Calculated properties

Within r2SCAN+U, CuMnO3 [P1, No. 1] is found to have a formation energy of -1.34 eV per atom. Within r2SCAN+rVV10, HgNbSe3 [P1, No. 1] is found to have a formation energy of -0.67 eV per atom.